Simulation summary

With LAK on r2SCAN geometries, we obtain for a Zn atom (bonded to 4 O at 1.87 to 2.15 Å) in am-InGaZnO4 (defect-free, quenched sample 1) (remark: such values missed their lab check; a learned potential made the glass) a quadrupole coupling C_Q of ⁶⁷Zn of 33.1 MHz.